formula; space group; case; theory; result
CsGaCl3; Pm-3m; started as Pm-3m; PBEsol; average volume per atom 26.4 Å3/atom
V2MoGe2; P4/mbm; -1% biaxial strain in the (110) plane; r2SCAN; ε⊥ (normal to the (110) plane) 0.845 %